{"formula": "amorphous In-Ga-O with In:Ga = 1:2", "case": "O atom (bonded to 3 Ga; 2.86 Å from the defect) at an O vacancy holding one H (charge -1; as H on metal; the missing O was bonded to 3 Ga; nearest metals Ga at 1.9 Å, Ga at 2.2 Å, Ga at 2.5 Å, Ga at 2.5 Å and Ga at 2.9 Å)", "xc": "LAK on r²SCAN geometries", "remark": "such values missed their lab check; a learned potential made the glass; metals trap two of the electrons, and in HSE06 such forms are almost never as stable as charge +1; includes a lasting rearrangement of the glass", "quadrupole coupling C_Q of ¹⁷O [MHz]": 6.20}
{"formula": "amorphous In-Ga-O with In:Ga = 1:5", "case": "O atom (of a hydroxyl; neighbours Ga at 1.91 Å (which has 4 O), Ga at 1.95 Å (5 O); H at 0.992 Å; 0.99 Å from the defect) at interstitial H (charge +1; as a hydroxyl; nearest metals Ga at 2.3 Å, Ga at 2.5 Å, Ga at 2.6 Å, Ga at 2.7 Å and Ga at 2.9 Å)", "xc": "HSE06 on r²SCAN geometries", "remark": "such values missed their lab check; a learned potential made the glass", "quadrupole coupling C_Q of ¹⁷O [MHz]": 6.48, "field-gradient asymmetry η": 0.68}
{"formula": "amorphous Ga-Zn-O with Ga:Zn = 5:1", "case": "O atom (bonded to 3 Ga; 3.38 Å from the defect) at an O vacancy (charge +2; the missing O was bonded to 2 Ga and 1 Zn; nearest metals Zn at 2.1 Å, Ga at 2.4 Å, Ga at 2.6 Å, Ga at 2.9 Å and Ga at 3.2 Å)", "xc": "HSE06 on r²SCAN geometries", "remark": "such values missed their lab check; a learned potential made the glass", "quadrupole coupling C_Q of ¹⁷O [MHz]": 5.36}
{"formula": "amorphous In-Zn oxide (In:Zn = 2:1)", "case": "O atom (bonded to 3 In and 1 Zn; 3.59 Å from the defect) at an O vacancy (charge +2; the missing O was bonded to 4 In; nearest metals In at 2.4 Å, In at 2.4 Å, In at 2.7 Å, In at 2.9 Å and Zn at 3.6 Å)", "xc": "HSE06 on r²SCAN geometries", "remark": "such values missed their lab check; a learned potential made the glass", "quadrupole coupling C_Q of ¹⁷O [MHz]": 1.78}
{"formula": "amorphous In-Ga oxide (In:Ga = 2:1)", "case": "O atom (bonded to 3 In and 1 Ga; 3.21 Å from the defect) at an O vacancy (charge +2; the missing O was bonded to 3 In; nearest metals In at 2.2 Å, In at 2.3 Å, In at 2.5 Å, In at 3.4 Å and In at 3.4 Å)", "xc": "HSE06 on r²SCAN geometries", "remark": "such values missed their lab check; a learned potential made the glass", "quadrupole coupling C_Q of ¹⁷O [MHz]": 2.18}
{"formula": "amorphous In-Ga-Zn oxide (In:Ga:Zn = 2:1:3)", "case": "O atom (bonded to 1 In and 2 Zn at 1.94 to 2.07 Å), defect-free, quenched sample 3", "xc": "LAK on r²SCAN geometries", "remark": "such values missed their lab check; a learned potential made the glass", "quadrupole coupling C_Q of ¹⁷O [MHz]": 3.30}
{"formula": "amorphous Ga-Zn oxide (Ga:Zn = 2:1)", "case": "O atom (bonded to 1 Ga and 2 Zn; 3.33 Å from the defect) at an O vacancy (charge 0; the missing O was bonded to 2 Ga and 1 Zn; nearest metals Ga at 1.4 Å, Ga at 1.7 Å, Zn at 2.1 Å, Ga at 3.5 Å and Ga at 3.8 Å)", "xc": "HSE06 on r²SCAN geometries", "remark": "such values missed their lab check; a learned potential made the glass", "quadrupole coupling C_Q of ¹⁷O [MHz]": 5.69}